DFT results

Crystal	Symmetry	Case	Theory	Remark	Result
monoclinic hafnium(IV) oxide	P2<sub>1</sub>/c	complex formed by carbon on the oxygen site and strontium on the hafnium site, in its lowest form at each charge	r2SCAN	not checked against measurements	minimum eigenvalue of the elastic dipole tensor P(q = -2), electron chemical potential at the VBM (positive for a defect that expands the host) 18.9 eV; intermediate principal value of the elastic dipole tensor (positive = expansive) for charge state -2, Fermi level at the VBM 21.5 eV; largest principal elastic dipole component, q = -2, Fermi level referenced to and set at the VBM (positive sign for lattice dilation) 32.5 eV
the reaction (CH3)3CNH2* → (CH3)3CNH* + H* on Mo(110) precovered with 1.7 PhEt per nm²	-	1.75 nm² cell, PhEt: ethylbenzene	optB88-vdW//rev-vdW-DF2	the same calculation in rev-vdW-DF2 missed its lab check on clean surfaces' barriers; the barrier may be too high, as the path starts above the reactants' lowest state; the layer rearranges into a higher form than its reference, and a lower one may exist; the search may have missed a lower arrangement of the layer; the clean surface's cell may differ in width	transition-state destabilization relative to the clean surface, both energies referenced to the gas (positive = less stable) 0.39 eV
Rh(acac)(CO)<sub>2</sub> on Rh(111) pre-covered with 11.4 Al atoms per nm²	-	1.57 nm² cell, acac: acetylacetonate	RPBE//rev-vdW-DF2	the same calculation in rev-vdW-DF2 missed its lab check on clean surfaces; the surface itself rearranges; a bond is so stretched that an adsorbate may be little more than its pieces; it may split as it lands; the layer has a lower arrangement that the search missed; the search may have missed a lower arrangement of the layer	surface binding energy of the adsorbate, E<sub>b</sub> (negative if bound) -2.33 eV
4H-carborundum	-	complex formed by magnesium on the silicon site and a carbon interstitial, 4H polytype, charge +1, spin 1/2, on the quasi-cubic site of Si, about Cs symmetry, nucleus: Si with 4 C at 1.87 to 1.95 Å, 3.04 Å from the atom with the most spin, mean of 2 alike	HSE06	the isotropic part lacks core polarization	²⁹Si isotropic hyperfine coupling constant -12.4 MHz; b(²⁹Si) (A∥ = a + 2b) -2.22 MHz